DFT results

GeSiO4 [C2221], (110) surface, 15.0 Å film
functional: vdW-DF-cx
remark: doubtful: it includes the strain energy of another functional's geometry
surface energy: 1.1 J/m²

SrGaSnH [P3m1], P_Sn center, site fraction 1/9
functional: DFT (PBE)
lattice constant a: 4.474 Å
lattice constant c: 5.120 Å
mean distance from the doped site to its 3 nearest neighbours: 2.507 Å
change in volume per atom: -1.644 %